DFT results

Formula  Symmetry  Case  measured  Functional  E_vac − E_CBM [eV]
Sb2Se3  Pnma  sheet, 4 layers  Sb2Se3 (Pnma): electron affinity 4.15 eV  PBEsol+D3  4.13
beta-Si3N4(0001) slab  -  film thickness 4.4 Å  Si3N4 (amorphous): electron affinity 2.1 eV  DFT-PBEsol  4.63